We ran DFT (PBEsol) on a 2D sheet of InS (+2.4% uniaxial strain along the shortest lattice vector, other dimensions fixed) and found that its CBM effective mass is 0.23 mₑ.
When Ge2Si3 (R3m) (+1% (0001) biaxial strain) is calculated with DFT (PBEsol) (remark: doubtful), the CBM effective mass is 0.29 mₑ.
We ran DFT (PBEsol) on ZnN4H8Br2 (C2/m) (under biaxial strain of +2% in the (001) plane, other dimensions fixed) and found that its CBM effective mass is 0.58 mₑ.
When Sc4InN5 (I4/mmm) (+1.5% (001) biaxial strain) is calculated with DFT (PBE) (remark: doubtful: the gap is so narrow that the bands may be inverted), the CBM effective mass is 0.26 mₑ.
When monoclinic Li2TiO3 (-1% (100) biaxial strain) is calculated with DFT (PBEsol), the CBM effective mass is 1.64 mₑ.
We ran WC on Al4P3As (R3m) (-1% axial strain in the [11-20] direction) (remark: doubtful) and found that its CBM effective mass is 0.32 mₑ.
When GeSi2N4 (P2_1/m) (+1.6% axial strain in the [001] direction) is calculated with DFT (PBE), the CBM effective mass is 0.42 mₑ.
When Zn3InScO6 (R3m) is calculated with r2SCAN meta-GGA, the CBM effective mass is 0.26 mₑ.
We ran DFT (PBE) on InGaScN3 (I4mm) (remark: doubtful: the gap is so narrow that the bands may be inverted) and found that its CBM effective mass is 0.12 mₑ.
We ran rVV10 on AlB2N3 (R32) and found that its CBM effective mass is 0.86 mₑ.
When LaMnPO (P4/nmm) (under an applied pressure of 4 GPa) is calculated with SCAN (remark: doubtful), the CBM effective mass is 3.34 mₑ.
When InAl3P2As2 (Pmm2) (-1.6% axial strain in the [100] direction) is calculated with DFT (PBE), the CBM effective mass is 0.31 mₑ.